Simulation summary

Crystal	Symmetry	Case	Method	ΔHf (EF = E_VBM + Eg/2) [eV]
bismuth tin oxide (Bi12SnO20)	I23	tin vacancy (V_Sn), in the growth regime where the defect forms most readily	r²SCAN with HSE06 band edges	1.27